Task: estimate the r²SCAN result for trirutile zinc antimonate.
Answer: calculated density 6.60 g/cm3, energy above the lowest-energy combination of other phases -123 meV atom⁻¹ and cohesive energy E_c 4.23 eV/atom
Experimentally, it has a density of 6.73 g/cm³ (ordoñezite, calculated from X-ray cell).